DFT results

| Formula | Symmetry | Case | Theory | Remark | Result |
|---|---|---|---|---|---|
| scheelite-type hafnium orthosilicate | - | CB electrons | HSE06 with spin–orbit coupling | - | S (300 K, doping 1e+18 cm⁻³) -783 uV/K; S (300 K, doping 1e+19 cm⁻³) -584 uV/K; S (300 K, doping 1e+20 cm⁻³) -386 uV/K; S (300 K, doping 1e+21 cm⁻³) -186 uV/K |
| UCaBa2O6 | P21/c | - | HSE06 | - | high-frequency dielectric constant ε∞ 3.75; refractive index n 1.94; birefringence Δn 0.019; reflectance in the transparent region below the gap 0.102; electronic polarizability αe 18.7 Å³ per formula unit |
| ordered Mg0.25Hg0.25Cd0.5S | I-42m | - | r²SCAN+rVV10 and r²SCAN | signs depend on the cell's orientation | e14 component of the piezoelectric stress tensor 0.40 C/m2; e36 component of the piezoelectric stress tensor 0.41 C/m2 |
| AlInMnSe4 | I-4 | - | r²SCAN+rVV10 | - | magnetic moment per atom 0.00 Bohr magnetons per atom |
| double perovskite CrCa2SbO6 | - | at a temperature of 600 K | r²SCAN+U | - | wavenumber below which vibrational modes carry 50% of the heat current 85 1/cm; wavenumber below which vibrational modes carry 90% of the heat current 248 1/cm |
| Lu2Si2O7 | P21/c | electrons | r²SCAN with spin–orbit coupling | - | highest power factor normalised by the relaxation time at 300 K 2.8 ×10¹⁰ W/(m K² s); highest power factor normalised by the relaxation time at 600 K 7.8 ×10¹⁰ W/(m K² s); highest power factor normalised by the relaxation time at 900 K 14 ×10¹⁰ W/(m K² s) |
| Y2VO8P | I-4m2 | CB electrons | r²SCAN with spin–orbit coupling | - | S (300 K, doping 1e+18 cm⁻³) -576 uV/K; S (300 K, doping 1e+19 cm⁻³) -379 uV/K; S (300 K, doping 1e+20 cm⁻³) -191 uV/K; S (300 K, doping 1e+21 cm⁻³) -57 uV/K |
| Ag3N5O6 | Cmc21 | - | r²SCAN | - | maximum e33 over all directions 0.48 C/m2; largest squared electromechanical coupling coefficient for thickness vibration 5.2 %; highest e31,f under substrate clamping 0.87 C/m2 |
| AlTe | C2/m | at 300 K | r²SCAN+rVV10 | - | a-axis lattice thermal conductivity of a single 100 nm grain 1.1 W m-1 K-1; phonon thermal conductivity in the b direction inside one 100 nm grain 7.1 W m-1 K-1; κL ∥ c (within one 100 nm grain) 1.4 W m-1 K-1 |
| Ta2SnO6 | C2/c | - | r²SCAN | - | r.m.s. amplitude of vibration of tin parallel to the a axis at 298 K 0.092 Å; RMS atomic displacement (Sn, b axis, 298 K) 0.075 Å; √⟨u_c²⟩ of Sn at 298 K 0.107 Å; r.m.s. amplitude of vibration of tantalum parallel to the a axis at 298 K 0.059 Å; RMS atomic displacement (Ta, b axis, 298 K) 0.059 Å; √⟨u_c²⟩ of Ta at 298 K 0.058 Å |
| TeS | P1 | - | HSE06 with spin–orbit coupling | - | intrinsic conductivity normalised by the relaxation time τ at 600 K 1.4e-05 ×10¹⁸ per Ω m s; intrinsic conductivity normalised by the relaxation time τ at 900 K 0.0021 ×10¹⁸ per Ω m s |
| Sr2Zn2O2TeSe | P3m1 | - | r²SCAN | - | ordinary index of refraction no (E ⊥ c) 2.359; refractive index for light polarized along the c axis 2.082 |